* (10-10) NbSiC2 surface in P6_3mc, d_slab = 13.7 Å: r2SCAN specific surface energy 1.48 J/m^2
* epsilon-Ag3Sn in Pmmn, (100) surface, 9.8 Å film: LDA (VWN) (remark: doubtful: it includes the strain energy of another functional's geometry) specific surface energy 0.93 J/m^2
* (11-20) Ga2CO surface in P3m1, d_slab = 6.6 Å: PW91 (remark: doubtful: it includes the strain energy of another functional's geometry) specific surface energy 1.17 J/m^2
* (100) Na4ZrCO6 surface in C2, d_slab = 4.7 Å: PBE specific surface energy 0.52 J/m^2
* (11-20) wurtzite MgTe surface, d_slab = 6.8 Å: r2SCAN specific surface energy 0.38 J/m^2
* (110) HfTi2N2O surface in I4mm, d_slab = 4.3 Å: PBEsol specific surface energy 1.35 J/m^2
* WSiC2 in P3m1, (11-20) surface, 7.7 Å film: PBE (remark: doubtful: it includes the strain energy of another functional's geometry) specific surface energy 2.01 J/m^2
* (001) orthorhombic TiNiSi surface in Pnma, d_slab = 3.5 Å: LDA (remark: doubtful: it includes the strain energy of another functional's geometry) specific surface energy 2.84 J/m^2
* potassium yttrium sulfide KYS2 in R-3m, (11-20) surface plane, d_slab = 4.1 Å: PBE specific surface energy 0.48 J/m^2
* ε-Cu3Sn in Pmmn, (100) surface, 6.4 Å film: r2SCAN specific surface energy 1.01 J/m^2
* (100) In4AlP2As3 surface in C2, d_slab = 18.7 Å: PBEsol specific surface energy 0.88 J/m^2
* Fe-Ni compound FeNi2 in Pmmm, (110) surface plane, d_slab = 6.0 Å: MACE-MPA-0 (machine-learned potential) specific surface energy 2.10 J/m^2